Computed values

PBEsol on HSE06 geometries predicts that Ga(N) in wurtzite GaN (charge +1, spin 3/2, about C3v symmetry, nucleus: Ga with 3 N at 1.92 Å and 1 Ga at 2.33 Å, 2.33 Å from the atom with the most spin, mean of 3 alike) has a ⁶⁹Ga nuclear quadrupole coupling eQV_zz/h of 30.1 MHz and a net spin within the atom's Voronoi cell of 0.198 electrons.